{"formula": "orthorhombic zirconium rhodium germanide (ZrRh3Ge2)", "sg": "No. 26", "xc": "r2SCAN", "net moment [μB per atom]": 0.00}